Computed values

1. Y2PdGa (space group P21/m): r2SCAN+SOC DOS near E_F (about ±0.4 eV) 0.614 states/eV per atom
2. HfW2RuO8(010) surface (space group Cmm2), thickness t = 10.3 Å: r2SCAN+rVV10 DOS near E_F (about ±0.2 eV) 0.368 states/eV per atom
3. LaPdAuGe2, (100)-oriented film, thickness: approx. 9 Å, indexing: ordered cell, substitution: Cd for outermost Au: BLYP (remark: doubtful) DOS near E_F (about ±0.2 eV) 0.509 states/eV per atom
4. Co4Ga3Sn (space group R-3m), Al-for-Sn substitution, 1/4 substitution: DFT (r2SCAN) (remark: doubtful) DOS near E_F (about ±0.4 eV) 0.375 states/eV per atom, DOS spin polarization near E_F 11.44 %, total magnetic moment per cell 8.458 Bohr magnetons, largest atomic spin magnetic moment 0.969 Bohr magnetons
5. EuCoGe3 (space group I4mm): hybrid DFT (HSE06) DOS near E_F (about ±0.4 eV) 0.342 states/eV per atom, DOS spin polarization near E_F 17.31 %, largest atomic spin magnetic moment 6.881 Bohr magnetons
6. RuNi3Al4 (space group P4/mmm): hybrid DFT (HSE06) (remark: doubtful: it includes the strain energy of another functional's geometry) ΔE_f -0.78 eV per atom
7. rhombohedral KNbO3 (space group R3m), Se-for-Nb substitution, 1/9 substitution: r2SCAN+rVV10 substitution energy 9.47 eV
8. Ba2SiS4 (space group P21/m): hybrid DFT (HSE06) calculated bandgap energy 4.13 eV
9. FeIr2Pd(11-20) surface (space group R-3m), thickness t = 8.1 Å: vdW-DF workfunction 4.40 eV
10. BaLa4(101) surface (space group I4/mmm), thickness t = 11.0 Å: HSEsol calculated bandgap energy 0.00 eV
11. K4CuAgSbBi (space group Cm): DFT (r2SCAN) ΔE_f -0.41 eV per atom
12. Mg7TiH16 (space group Fm-3m), neutral Mg vacancy (site 2 of 2), 24-atom cell: LAK (remark: doubtful) DOS spin polarization near E_F 54.37 %
13. Co2Pd2Ni5 (space group C2/m): HISS (remark: doubtful: the cell isn't fully relaxed) DOS near E_F (about ±0.4 eV) 0.223 states/eV per atom, DOS spin polarization near E_F -10.92 %, largest atomic spin magnetic moment 2.018 Bohr magnetons
14. Ca3Ag2Ga (space group P4/mmm): GAM ΔE_f -0.20 eV per atom
15. Ti5Nb3C2N6 (space group Pm), Sn substituting for Nb (next to 1 C and 5 N), 1 in 6: DFT (r2SCAN) DOS near E_F (about ±0.4 eV) 0.406 states/eV per atom
16. Pt2PdIn4 (space group R-3m): PET-OMAD-S (machine-learned potential) lowest q = 0 optical phonon frequency ν_opt (minus sign if imaginary) 61.97 1/cm
17. LiMnF4 (space group P21/c): PBEsol+DMFT maximum PM-phase persistent d-shell moment 3.925 Bohr magnetons, largest unscreened (instantaneous) d-shell local moment 3.976 Bohr magnetons
18. WVS3Se (space group P3m1), Sb-for-S substitution (site 1 of 6), 1/18 substitution: HSE06+D3(BJ) DOS near E_F (about ±0.4 eV) 0.166 states/eV per atom, DOS spin polarization near E_F -31.44 %, total magnetic moment per cell 7.069 Bohr magnetons, largest atomic spin magnetic moment 1.097 Bohr magnetons
19. Zr8C2SO (space group C2/m): MS-B86bl ΔE_f -1.00 eV per atom
20. ZnCdHg4S2Se4 (space group Cm): DFT-PBEsol ΔE_f -0.34 eV per atom
21. CaMg2AsSb(11-20) surface (space group P3m1), thickness t = 11.2 Å: hybrid DFT (HSE06) electron affinity (EA) 3.14 eV
22. Hf2AlB6 (space group P6/mmm), (10-10) surface, 4.6 Å film: DFT (r2SCAN) DOS near E_F (about ±0.2 eV) 0.395 states/eV per atom
23. SnFBr (space group P21/m), Cl substituting for F, 1 in 12: r2SCAN+rVV10 calculated largest eigenvalue gap in the neighborhood of the Fermi level 2.960 eV, calculated HOMO-LUMO gap 2.960 eV
24. BiSb5Se6Te3 (space group Cm): HSE06+D3(BJ) average electron effective mass 0.12 m0